amorphous Ta2O5 with 4.7 OH per nm², carrying the product of Ru(PhEt)(Et-chd) → RuC8H12* + C8H10* (and then C8H10 leaves to the gas), H2 adsorbed, supercell area of 1.27 nm² | r2SCAN+rVV10 (remark: includes a rearrangement of the surface; one patch of a glass that a learned potential made; the precursor's own reaction is doubtful; the slab has a lower form) | closest approach of the molecule's H to any surface Ru atom 1.71 Å | largest adsorption-induced H–H bond stretch in the molecule 19 % | Q$_{Bader}$(adsorbate) -0.07 e
β-Si3N4(0001) with 6.0 OH and 6.0 NH per nm², carrying the product of O-H* + Ru(EtCp)(NC4H4) → O-Ru(EtCp)* + pyrrole, H2 adsorbed, supercell area of 1.50 nm² | r2SCAN+rVV10 (remark: the slab has a lower form) | closest approach of the molecule's H to any surface Ru atom 1.73 Å | largest adsorption-induced H–H bond stretch in the molecule 15 % | Q$_{Bader}$(adsorbate) -0.02 e
bare (0001) face of ruthenium, H2O adsorbed on a full inhibitor layer of (diethylamino)trimethylsilane (bound by SiMe3(NEt2) → SiC7H18N* + ½ H2; 1.9 per nm²), supercell area of 1.57 nm² | r2SCAN+rVV10 (remark: includes a rearrangement of the surface) | closest approach of the molecule's H to any surface Ru atom 2.70 Å | Q$_{Bader}$(adsorbate) -0.07 e